Computed values

ReTiSe4 (space group P-6m2, hexagonal) / DFT-PBE / DOS within ~0.2 eV of E_F 0.640 states/eV per atom / spin polarisation in the vicinity of the Fermi level 21.08 % / max. atomic spin moment m_s 0.428 μB
Ni2FeMn (space group Cmmm, orthorhombic), (100) in-plane biaxial strain of -1.2% / DFT-PBEsol / DOS within ~0.4 eV of E_F 1.046 states/eV per atom / max. atomic spin moment m_s 2.744 μB / strain energy 4.196 meV atom⁻¹ / mean in-plane normal stress in the tension-positive convention -5.286 GPa
CePd2Ga2 (space group P4/nmm), +0.75% biaxial strain in the (110) plane / PET-OMat-S (machine-learned potential) / volume 19.4 Å³/atom
Cd2SeTe (space group P3m1, trigonal) / Stillinger-Weber (force field) / volume 30.7 Å³/atom
PtPd2NiSi4 (space group Pm) / DFT-PBEsol (remark: doubtful: it includes the strain energy of another functional's geometry) / formation energy from the elements -0.61 eV per atom
SnGeSi (space group Cm) / DFT-PBEsol (remark: doubtful: it includes the strain energy of another functional's geometry) / formation energy from the elements 0.08 eV per atom
Hg2La (space group P6/mmm, hexagonal) / DFT (r2SCAN) / DOS within ~0.2 eV of E_F 0.740 states/eV per atom / Fermi velocity averaged over the Fermi surface 5.185 10⁵ m/s
Pt4SiGe3 (space group Pm, monoclinic) / DFT-PBE / formation energy from the elements -0.32 eV per atom
CoLaSi2O7 (space group Cmme, orthorhombic) / PBE+U / length of lattice vector a 8.045 Å / length of lattice vector b 14.09 Å / c-axis length 4.505 Å
Al5W (space group P6322, hexagonal) / DFT-PBE / formation energy from the elements -0.15 eV per atom
Zn3Cd3S5Se (space group P3m1, trigonal) / DFT-PBEsol / volume 22.5 Å³/atom
cubic gallium antimonide, +2% biaxial strain parallel to (001), zero out-of-plane strain / DFT (r2SCAN) / strain energy 7.804 meV atom⁻¹ / mean in-plane normal stress in the tension-positive convention 2.285 GPa